* Ti2TaCo3 (P4/mmm, #123), Hf replacing Ti (HfTi), 1 out of 8: r2SCAN (remark: doubtful: it relaxed to a cell whose proportions differ from the given one's by over 8%) substitutional energy -3.3 eV
* Ca3Pd4Al4 (I-42m), neutral Al-on-Pd antisite, 33-atom cell: r2SCAN mean outward NN displacement Δr around the defect 0.067 Å, largest displacement of a host atom 0.195 Å
* ordered In0.25Ga0.375Al0.375As (R3m, #160), C replacing As (CAs) (site 5 of 8), doped with 4.17% carbon: r2SCAN lattice parameter a 4.052 Å, cell parameter along the c axis 79.59 Å, doped-site bond distance d_avg, averaged over the 4 nearest neighbours 2.187 Å, change in average atomic volume -2.471 %
* TaNbO5 (C2, #5): N12-SX computed largest Eg near the Fermi energy 4.517 eV, computed energy gap between occupied and unoccupied states 4.517 eV